We ran r2SCAN meta-GGA on an O atom (bonded to 2 In, 1 Ga and 1 Zn; 3.08 Å from the defect) at an O vacancy (charge +2; the missing O was bonded to 2 In and 2 Zn; nearest metals Zn at 2.2 Å, In at 2.4 Å, In at 2.4 Å, Ga at 3.0 Å and Zn at 3.5 Å) in InGaZnO₄ in the amorphous phase (remark: such values missed their lab check; a learned potential made the glass; includes a lasting rearrangement of the glass) and found that its ¹⁷O quadrupole coupling C_Q (eQV_zz/h) is 2.99 MHz and its η_Q is 0.73.